Within rev-vdW-DF2, the band of the antisymmetric Si-O stretch of O bonded to two Si (the lower in wavenumber of 2 such; 3 modes per cell) on TMS-functionalized SiO₂(101) (α-cristobalite, 2.4 OTMS and 2.4 OH per nm²) (1.6 nm² cell) (remark: not checked against measurements; one of several forms of this termination) is found to have an IR band intensity per simulation cell (electric field along the surface normal) of 430 km/mol.